Within ωB97M-V/C-PCM//B3LYP-D4, hydrolysis of Si(GeH3)(OH)2–GeH3 (a cluster mimicking SiGe) at the Si–Ge bond promoted by NH3(aq) (associative attack at 1 molar etchant, with 3 more water molecules included explicitly) (remark: this method missed its lab check; ωB97M-V's barriers for Ge and SiGe are far above those from measured etch rates) is found to have an effective activation Gibbs energy at 25 °C (maximum rise above the lowest preceding minimum, reactants included) of 59.2 kJ mol⁻¹ and a log10 of the pseudo-first-order Eyring rate constant per bond in s⁻¹ at 25 °C and 1 mol/L etchant of 2.4. Y–O bond cleavage in YCl2(H2O)-OY(OH)2(H2O) (a cluster model of Y2O3) by HF in aqueous solution (pathway other than the lowest located, new ligand first coordinates at the metal center, 3 additional waters treated explicitly, 1 molar etchant) was studied in r2SCAN-D4/SMD//B3LYP-D4 (remark: this method missed its lab check; the metal has fewer neighbors than in many solids, so may react far more easily than its film; the metal may hold too few waters; ωB97M-V's barriers on metals are below measured ones; forms with a further bridge, which can be much lower, were left out), where its effective activation Gibbs energy at 25 °C (maximum rise above the lowest preceding minimum, reactants included) equals 43.2 kJ mol⁻¹. the aqueous-phase Si–O bond-breaking reaction between NH3 and Si(OH)3-OH (associative attack at 1 molar etchant, with 3 more water molecules included explicitly) was studied in r2SCAN-D4/SMD//B3LYP-D4 (remark: this method missed its lab check), where its effective activation Gibbs energy at 25 °C (maximum rise above the lowest preceding minimum, reactants included) equals 94.0 kJ mol⁻¹ and its log10 of the pseudo-first-order Eyring rate constant per bond in s⁻¹ at 25 °C and 1 mol/L etchant equals -3.7. Si-Si bond cleavage in SiH2(OH)-SiH2OH (a cluster model of silicon) by HF2⁻ in aqueous solution (associative attack at 1 molar etchant, with 3 more water molecules included explicitly) was studied in r2SCAN-D4/SMD//B3LYP-D4 (remark: this method missed its lab check), where its effective activation Gibbs energy at 25 °C (maximum rise above the lowest preceding minimum, reactants included) equals 62.7 kJ mol⁻¹ and its log10 of the pseudo-first-order Eyring rate constant per bond in s⁻¹ at 25 °C and 1 mol/L etchant equals 1.8. Within r2SCAN-D4/SMD//B3LYP-D4, the aqueous cleavage of the Si-O bond of Si(CH3)3-OSiH3 (a cluster model of a low-k organosilicate) by HF2⁻ (3 further explicit waters, etchant at 1 mol/L, associative path) (remark: this method missed its lab check) is found to have an effective activation Gibbs energy at 25 °C (maximum rise above the lowest preceding minimum, reactants included) of 85.2 kJ mol⁻¹ and a log10 of the pseudo-first-order Eyring rate constant per bond in s⁻¹ at 25 °C and 1 mol/L etchant of -2.1. the aqueous cleavage of the Si-O bond of Si(OSiH3)2(OH)-OH (a cluster model of SiO2) by HF with H3O⁺ (3 further explicit waters, etchant at 1 mol/L, its parts already together, associative path) was studied in r2SCAN-D4/SMD//B3LYP-D4 (remark: this method missed its lab check), where its effective activation Gibbs energy at 25 °C (maximum rise above the lowest preceding minimum, reactants included) equals 64.9 kJ mol⁻¹ and its log10 of the Eyring rate constant per bond (s⁻¹) at 25 °C and 1 M preassociated etchant equals 1.4. the aqueous cleavage of the Sn-O bond of Sn(CH3)(OH)2-OSn(OH)2CH3 (a cluster model of a tin-oxo resist) by OH⁻ (1 M etchant, +3 explicit H2O, hydrolytic cleavage) was studied in r2SCAN-D4/SMD//B3LYP-D4 (remark: this method missed its lab check; rough, as its top isn't a saddle; the metal has fewer neighbors than in many solids, so may react far more easily than its film; the metal may hold too few waters; ωB97M-V's barriers on metals are below measured ones; forms with a further bridge, which can be much lower, were left out), where its effective activation Gibbs energy at 25 °C (maximum rise above the lowest preceding minimum, reactants included) equals 33.1 kJ mol⁻¹ and its log10 of the pseudo-first-order Eyring rate constant per bond in s⁻¹ at 25 °C and 1 mol/L etchant equals 7.0. the cleavage of the Si–N bond by aqueous OH⁻ in the Si(OH)3-N(CH3)2 cluster model of SiCN (with 3 extra explicit water molecules and 1 M etchant, via a direct route with no adduct, other than the lowest route identified) was studied in LC-ωPBE-D3(BJ)/SMD//B3LYP-D4 (remark: this method missed its lab check; ωB97M-V's Si-N barriers are far below those from measured etch rates), where its effective activation Gibbs energy at 25 °C (maximum rise above the lowest preceding minimum, reactants included) equals 64.5 kJ mol⁻¹. the solution-phase oxidation by ClO⁻ of the Si–Si linkage in Si(SiH3)2(OH)–SiH3 (a cluster mimicking silicon, with water as solvent) (3 extra explicit H2O, [etchant] = 1 M, multistep oxidation pathway) was studied in r2SCAN-D4/SMD//B3LYP-D4 (remark: this method missed its lab check), where its effective activation Gibbs energy at 25 °C (maximum rise above the lowest preceding minimum, reactants included) equals 35.6 kJ mol⁻¹ and its log10 of the pseudo-first-order Eyring rate constant per bond in s⁻¹ at 25 °C and 1 mol/L etchant equals 6.6. Si–C bond cleavage in the SiC or SiCO cluster model Si(OH)F2-CH2SiH3 by F⁻ in aqueous solution (associative attack at 1 molar etchant, with 3 more water molecules included explicitly) was studied in PBE0-D3(BJ)/SMD//B3LYP-D4 (remark: this method missed its lab check), where its effective activation Gibbs energy at 25 °C (maximum rise above the lowest preceding minimum, reactants included) equals 138.8 kJ mol⁻¹ and its log10 of the pseudo-first-order Eyring rate constant per bond in s⁻¹ at 25 °C and 1 mol/L etchant equals -11.5. the cleavage of the Si–O bond by aqueous F⁻ in the Si(OSiH3)2(OH)-OH cluster model of SiO2 (3 additional explicit water molecules, 1 M etchant, associative pathway, not the lowest path found) was studied in PBE0-D3(BJ)/SMD//B3LYP-D4 (remark: this method missed its lab check), where its effective activation Gibbs energy at 25 °C (maximum rise above the lowest preceding minimum, reactants included) equals 90.0 kJ mol⁻¹. Within LC-ωPBE-D3(BJ)/SMD//B3LYP-D4, the breaking of the Si-O bond in a cluster model of SiO2, Si(OH)3-OSiH3, by H3PO4 with H3O⁺ participation in the aqueous phase (microsolvated by 3 additional H2O, c(preassociated etchant) = 1 mol/L, competing associative path, not the lowest path found) (remark: this method missed its lab check) is found to have an effective activation Gibbs energy at 25 °C (maximum rise above the lowest preceding minimum, reactants included) of 71.0 kJ mol⁻¹.